Calculated properties

According to DD-r2SCAN, substitutional Nb on the Hf site complexed with substitutional S on the O site in baddeleyite-type HfO2 (ground-state structure at each charge state q) (remark: the supercell may bias an open shell's anisotropy; not checked against measurements) has a lowest eigenvalue of the elastic dipole tensor in charge state 0 (positive for lattice expansion) of -4.4 eV, an intermediate eigenvalue of the elastic dipole tensor in charge state 0 (positive for lattice expansion) of 5.0 eV and a maximum eigenvalue of the elastic dipole tensor Pij for q = 0 (positive = expansive) of 20.0 eV.